{"formula": "Mo-on-Mo(321) thermal ALD with bis(η5-cyclopentadienyl)dihydridomolybdenum dosed before HCOOH in each cycle", "case": "doses: 10 Pa for 2 s then 100 Pa for 10 s, with 5 s purges", "xc": "a mean-field microkinetic model on RPBE//rev-vdW-DF2 (worse than guessing on published processes)", "remark": "this model missed its lab check; every site acts as a step edge in the model; the precursor already loosens a ligand as it lands; the model has no sink for the precursor's carbon, so any that stays limits growth; saturation is unsure, as dense layers rebuild the surface; no growth of Mo, with solid Mo2C favoured; that may be false, as this functional puts deposition too far uphill", "net per-cycle Mo growth at 100 °C [atoms/nm²]": 0.00}
{"formula": "thermally activated (plasma-free) ALD of MoSi2 on tetragonal MoSi2(112) with Si termination, half-cycles in the order Mo(C6H6)2, Si3H8", "case": "doses: 10 Pa for 2 s then 100 Pa for 10 s, with 5 s purges", "xc": "a mean-field microkinetic model on optB88-vdW//rev-vdW-DF2 (worse than guessing on published processes)", "remark": "this model missed its lab check; the model has no sink for the precursor's carbon, so any that stays limits growth; saturation is unsure, as dense layers rebuild the surface; no growth of MoSi2; that may be false, as this functional puts deposition too far uphill; the lack of growth may be false, as a ligand can't leave in the model", "net per-cycle Mo growth at 200 °C [atoms/nm²]": 0.00, "net per-cycle Si growth at 200 °C [atoms/nm²]": 0.00}
{"formula": "thermal ALD of Mo3Si on Si-terminated Mo3Si(110) using Mo(CO)6 and then SiH2I2", "case": "doses: 10 Pa for 2 s then 100 Pa for 10 s, with 5 s purges", "xc": "a mean-field microkinetic model on r2SCAN+rVV10//rev-vdW-DF2 (worse than guessing on published processes)", "remark": "this model missed its lab check; growth from the precursor alone may be false; the model has no sink for the precursor's carbon, so any that stays limits growth; no growth of Mo3Si; that may be false, as this functional puts deposition too far uphill", "net per-cycle Mo growth at 100 °C [atoms/nm²]": 0.00, "net per-cycle Si growth at 100 °C [atoms/nm²]": 0.00, "net per-cycle Mo growth at 200 °C [atoms/nm²]": 0.00, "net per-cycle Si growth at 200 °C [atoms/nm²]": 0.00, "net per-cycle Mo growth at 300 °C [atoms/nm²]": 0.0092, "net per-cycle Si growth at 300 °C [atoms/nm²]": 0.018}